## titanium diselenide (space group R-3m), +1.6% biaxial strain in the (0001) plane
r²SCAN+D3(BJ) results
length of lattice vector a: 3.592 Å
c: 18.53 Å
calculated density: 4.954 g cm⁻³
nearest-neighbor distance averaged over all atoms: 2.560 Å
shortest center-to-vertex distance in the Se coordination polyhedron: 2.560 Å
maximum distance from Se to its first-shell neighbors: 2.560 Å
expt.: unstrained TiSe2 (hexagonal, P-3m1): density = 5.26 g/cm³